First-principles data

We ran r2SCAN on Hf3Ti3Ru4Ir2 in P4/mmm and found that its calculated density is 12.83 g/cm3, its ⟨d_NN⟩ is 2.731 Å, its cell parameter a is 4.495 Å, its c lattice constant is 9.403 Å and its mean distance d_avg of the 8 nearest atoms from the Ti site is 2.740 Å.